Computed values

Compound & System & Method & Remark & Mean metal–ligand bond distance ⟨d⟩ in metal layer 1 numbered from the surface and averaged over the two faces [Å] \\
\hline
suspended 2-cation-layer-thick membrane cut parallel to the (110) plane of polar orthorhombic HfO₂ (Pmn2_1) & indices defined for lattice constants 3.4, 5.1, 3.8 Å, nothing adsorbed & r2SCAN+rVV10 & not checked against measurements & 2.110 \\